{"compound": "indium monophosphide (InP)", "system": "lanthanum substituting for indium (LaIn), electrically neutral", "method": "HSE06 (partly with r2SCAN force constants) + T-matrix and Boltzmann transport", "remark": "the same calculation in r2SCAN missed its lab check; from a small supercell, whose images affect the defect strongly", "threshold defect concentration (lowering the lattice thermal conductivity at 300 K by 10%) [cm⁻³]": 5.6e+17, "threshold defect concentration (lowering the lattice thermal conductivity at 300 K by 50%) [cm⁻³]": 2.1e+19}
{"compound": "cobalt disilicide (CoSi2)", "space_group": "Fm-3m", "system": "Si randomly substituted for Co, 2.9 defects per 100 lattice sites, i.e. 9% of the Co sublattice", "method": "DFT (PBEsol)", "density [g/cm³]": 4.89, "volume change from the perfect crystal with as many sites (uncertain by 0.5 points or more) [%]": 1.7}
{"compound": "one additional Ru atom in an H-free amorphous SiOC network with 9% C", "system": "average of the lowest-energy sites of the cells", "method": "DD-PBE0 on r2SCAN geometries", "remark": "not checked against measurements; the glass is a bond-switching model; this method may prefer other sites", "transition level above valence band (+3/+2) [eV]": 0.93, "transition level above valence band (+2/+1) [eV]": 2.53, "transition level above valence band (+1/0) [eV]": 3.60}
{"compound": "a single Si adatom on bare NiSi(010), in the setting Pnma, whose b is the shortest axis", "method": "RPBE", "remark": "the same calculation in r2SCAN+rVV10 missed its lab check on barriers; the thin slab distorts; the surface is metastable, as it has a lower form", "hopping diffusion barrier in the easiest direction [eV]": 0.984, "hopping diffusion barrier in the second easiest direction [eV]": 1.218}
{"compound": "F⁻-mediated splitting of GeH(SiH3)F-SiH3 (SiGe model cluster) at its Ge–Si bond under aqueous conditions", "system": "with 3 extra explicit water molecules and 1 M etchant, via an associative route", "method": "LC-ωPBE-D3(BJ)/SMD//B3LYP-D4", "remark": "this method missed its lab check", "Gibbs energy of the reactant complex relative to the separated reactants (25 °C) [kJ/mol]": 26.7, "Gibbs energy of the first transition state relative to the separated reactants (Ge-F forms, 25 °C) [kJ/mol]": 33.0, "Gibbs energy of the first intermediate relative to the separated reactants (adduct, 25 °C) [kJ/mol]": 17.7, "Gibbs energy of the second intermediate relative to the separated reactants (with the bond broken and a new group on the center, 25 °C) [kJ/mol]": 160.3, "Gibbs energy of the third transition state relative to the separated reactants (H transfer, 25 °C) [kJ/mol]": 158.8, "Gibbs energy of the product complex relative to the separated reactants (25 °C) [kJ/mol]": 10.4}
{"compound": "the gas-phase reaction B(SMe)3 → B(SMe)2 + SMe", "method": "a collision-limit estimate on ωB97M-V//PBE0-D3(BJ)", "remark": "not checked against measurements", "log10 of an upper bound on the high-pressure rate constant in s⁻¹ (200 °C)": -25.9, "log10 of an upper bound on the high-pressure rate constant in s⁻¹ (300 °C)": -18.0, "log10 of an upper bound on the high-pressure rate constant in s⁻¹ (400 °C)": -12.4}
{"compound": "W (110), bare", "system": "reaction Mo(CO)6 → Mo(CO)5* + CO* at a full inhibitor layer of N,N-dimethylaniline (bound by PhNMe2 → C8H10N* + ½ H2; 2.0 per nm²), in-plane cell area 1.48 nm²", "method": "rev-vdW-DF2//r2SCAN+rVV10", "remark": "not checked against measurements", "transition-state energy (relative to the separated reactants) [eV]": 0.14, "activation barrier (from the adsorbed state) [eV]": 0.50, "shift of the transition-state energy by the inhibitor (inhibited less uninhibited surface, each at its best site) [eV]": 4.98, "reaction energy (from the separated reactants to the adsorbed products) [eV]": -1.79}
{"compound": "wurtzite-type AlN with zinc substituted on 16.7% and tantalum on 8.33% of the cation sites", "system": "0 GPa, Al36Zn8Ta4N48 quasirandom supercell, single configuration", "method": "DFT (PBEsol)", "remark": "not checked against measurements", "lattice constant a [Å]": 3.166, "lattice constant c [Å]": 5.047}